Simulation summary

With r2SCAN+rVV10, we obtain for a configurationally random alloy of Ge₀.₆₂₅Pb₀.₃₇₅Se (Pnma) a volume of 25.8 Å³ per atom.
Calculations on a substitutional fluorine impurity at the sulfur site in 1T-SnS₂ with DD-RSH-CAM (remark: further charges may be stable) yield a charge-state transition level (1+/1−) referenced to the VBM of 2.41 eV and a charge-state transition level (1+/1−) under the CBM of 0.38 eV.
Calculations on a neutral tin vacancy in alpha-SnSe (Sn-rich) with r2SCAN+rVV10 yield an E_form of 1.87 eV.
With r2SCAN+U, we obtain for paired Ni-on-V and V-on-Ni antisites in NiVF₆ (P1̄) (charge: 0) a formation energy of a pair of neighbouring anti-site defects of 2.32 eV.
Calculations on an interstitial hydrogen atom in Tl₂SiS₃ (P1̄) with DD-RSH-CAM yield a charge-state transition level (1+/1−) referenced to the VBM of 1.69 eV and a charge-state transition level (1+/1−) under the CBM of 1.23 eV.
With r2SCAN with HSE06 band edges, we obtain for Ga on Ge's site in SrGa2Ge2O8 (P21/c) (site 4e at 0.06 0.08 0.74) a zero-phonon line energy E_ZPL for capture of an electron by the defect with charge 0 of 3.09 eV, a relaxation energy E_rel (electron capture, initial charge 0) of 1.24 eV, a mean phonon energy ħω for electron capture at q = 0 of 53 meV, a HR factor S, lower limit (e⁻ capture, charge state 0) of 23.5, a classical nonradiative multiphonon (NMP) barrier for electron capture in charge state 0 of 0.69 eV and a PL band maximum ħω_max for radiative capture of a CBM electron in charge state 0 of 1.85 eV.
With r2SCAN+rVV10 with HSE06 band edges, we obtain for a native scandium interstitial in ScI₃ (R3̄) (remark: further charges may be stable) a number of unpaired electrons per defect of charge +3 of 0.00, a number of unpaired electrons per defect of charge +2 of 1, a number of unpaired electrons per defect of charge +1 of 2 and a number of unpaired electrons per defect of charge 0 of 3.
Calculations on cadmium on the rubidium site in CsRb₂CdH₅ (I4/mcm) with HSE06 hybrid DFT yield a charge-state transition level (1+/1−) referenced to the VBM of 2.38 eV and a charge-state transition level (1+/1−) under the CBM of 1.41 eV.
With r2SCAN meta-GGA, we obtain for interstitial gold diffusion in zircon-type ZrSiO₄ (q = -1) an Em along [0 0 1] of 0.31 eV and an activation barrier for 3D migration (upper bound) of 0.60 eV.
With r2SCAN+rVV10 with HSE06 band edges, we obtain for Y on Ba's site in rock-salt BaSe (Fm-3m) (in the growth that favours it most) a formation energy at the VBM for charge state +1 of -2.29 eV and a formation energy at the VBM for charge state 0 of 0.48 eV.
With r2SCAN meta-GGA, we obtain for a (011)-oriented surface of BiMn(AsO₄)₂ (Imm2) (Bi termination above 2 O) a work function of 5.79 eV.
With HSE06 hybrid DFT, we obtain for a (001)-oriented surface of Sr₃Al₂N₄ (Pnna) (2 Sr termination above Sr, from the bulk band edges) a valence band maximum below the vacuum level of 2.71 eV.